crystal & case & functional & remark & result \\
\hline
hydroxylated monoclinic HfO2(-111), with 2.3 terminal OH and 2.3 bridging OH per nm² & Cl atom (bonded to Zr) of intact adsorbed ZrCl4, coverage 0.76 per nm² & r2SCAN+rVV10 & at best metastable, as a reacted form is lower; a bond of the surface opens & bond length Cl-Zr 2.37 Å; height above the adsorbate-free surface's top heavy atom 2.8 Å \\
TiN(111), with a full layer of O in the places of the next N, and H on one O in three & Cl atom (bonded to Zr; accepting an H bond from O; one of 4 alike) of intact adsorbed ZrCl4, coverage 1.08 per nm² & r2SCAN+rVV10 & an idealized termination & bond length Cl-Zr 2.45 Å; hydrogen-bond length from H to its acceptor (accepted from O) 2.09 Å; height above the adsorbate-free surface's top heavy atom 2.6 Å \\